Task: estimate the r2SCAN result for VW₈In (I4/mmm).
Answer: mass density 16.34 g cm⁻³, ΔE vs. competing phases 54 meV/atom, cohesive energy E_c 7.07 eV per atom and DOS(E_F) 0.38 per eV per atom